First-principles data

LAK on r2SCAN geometries run on a-InGaZnO₄, Zn atom (neighbours O at 1.89, 1.93, 2.02 and 2.20 Å; H at 1.75 Å; nearest metal Ga at 2.96 Å; 1.75 Å from the defect) at interstitial H (charge 0; as H on metal; nearest metals Zn at 1.8 Å, Zn at 2.3 Å, In at 3.2 Å, Ga at 3.2 Å and In at 3.3 Å) (remark: a learned potential made the glass; the structure isn't a minimum in HSE06; the isotropic part lacks core polarization; this form is never the stable one in HSE06) finished: isotropic ⁶⁷Zn hyperfine coupling = -74.4 MHz, principal ⁶⁷Zn hyperfine value (smallest in size) = -49.0 MHz, principal ⁶⁷Zn hyperfine value (middle in size) = -77.4 MHz, principal ⁶⁷Zn hyperfine value (largest in size) = -96.7 MHz